Calculated properties

| Formula | Symmetry | Case | Theory | Atomic volume [Å³ per atom] |
|---|---|---|---|---|
| IrLi₂Sb | F4̄3m, No. 216 | - | SCAN | 15 |
| Al₂GaInP₂Sb₂ | P2, No. 3 | (001) biaxial strain, ε = +2.4% | PBEsol | 26 |
| B₂CuFe | Imm2, No. 44 | - | LDA | 9 |
| AuInSn | P6₃mc, No. 186 | - | r²SCAN | 24 |